Q: What does PBEsol on HSE06 geometries give for Ru on Sn's site in rutile SnO2 (P42/mnm) (charge +1, spin 3/2, about D2h symmetry, nucleus: Sn with 6 O at 2.04 to 2.12 Å, 3.2 Å from the atom with the most spin, mean of 2 alike) (remark: the isotropic part lacks core polarization)?
A: The isotropic ¹¹⁹Sn hyperfine coupling a is -195 MHz and the axial ¹¹⁹Sn hyperfine coupling b (A∥ = a + 2b) is -6.69 MHz.